Computed values

At the PBE+D3(BJ) level, a (010)-oriented surface of Rh2O3(II)-type aluminium oxide (7.2 Å film) shows an E_vac − E_CBM of 3.87 eV. As measured, Al2O3 (amorphous) has an electron affinity of 3 eV.
At the MS2 level, the (11-20) surface of PbZnSSe (space group P3m1) (7.9 Å film) (remark: doubtful: the cells may differ in a second way, such as a distortion that only some of them made, so their differences needn't come from the stated change) shows an E_vac − E_CBM of 3.80 eV.
According to revPBE, the (101) surface of Bi2O2Se (space group I4/mmm) (11.2 Å film) has an E_vac − E_CBM of 3.11 eV.
At the GGA-PBEsol level, a 2D slab of ordered GaSe₀.₈₇₅S₀.₁₂₅ shows an E_vac − E_CBM of 3.84 eV.
According to GGA-PBEsol, the (010) surface of Ta2O5 (space group Cmmm) (19.5 Å film) has an E_vac − E_CBM of 4.79 eV. In the lab, Ta2O5 (phase not stated) shows an electron affinity of 3.2 eV.
According to BLYP+D3, a (010)-oriented surface of ordered In₀.₅Al₀.₅N (space group No. 8) (5.0 Å film) has an E_vac − E_CBM of 4.00 eV.
According to GGA-PBE, a (110)-oriented surface of monoclinic indium germanate (5.2 Å film) has an E_vac − E_CBM of 5.61 eV.
According to MS2, a sheet of HfSeS (space group Cm) (2 layers) has an E_vac − E_CBM of 5.12 eV.
At the HSE06@PBE level, a (101̄0)-oriented surface of 4H-silicon carbide (space group No. 186) (10.7 Å film, hydrogen-capped) shows an E_vac − E_CBM of 2.02 eV.
According to PW91, the (11-20) surface of MgZnO2 (space group R-3m) (7.5 Å film) has an E_vac − E_CBM of 3.50 eV.
According to GGA-PBEsol, a 2D slab of 3R-molybdenum(IV) sulfide (3 layers) (remark: doubtful) has an E_vac − E_CBM of 4.26 eV. Experimentally, MoS2 (P63/mmc) has an electron affinity of 4 eV.
According to GGA-PBE, the (111) surface of diamond-cubic Ge (space group Fd-3m) (10.0 Å film, hydrogen-capped) has an E_vac − E_CBM of 4.19 eV.
At the HSE06@PBE level, a (110) slab of ZrSnS₄ (about 8 Å thick ({100} on the underlying cubic axes)) shows an E_vac − E_CBM of 4.91 eV.
At the WC level, the (001) surface of thenardite (Na2SO4) (space group Fddd) (9.3 Å film) shows an E_vac − E_CBM of 1.78 eV.
According to PBE0@PBE, a (112̄0)-oriented surface of potassium bismuth sulfide (KBiS₂) (space group No. 166) (8.2 Å film) has an E_vac − E_CBM of 1.82 eV.
At the GGA-PBE level, the (110) surface of zinc-blende GaN (space group F-43m) (9.5 Å film) shows an E_vac − E_CBM of 4.12 eV. Experiment gives GaN (P63mc) an electron affinity of 4.1 eV.